Simulation summary

CaSc$_{2}$S$_{4}$ (Pnma) was studied in DFT-r2SCAN, where its magnetization M equals 0.0 μB per atom.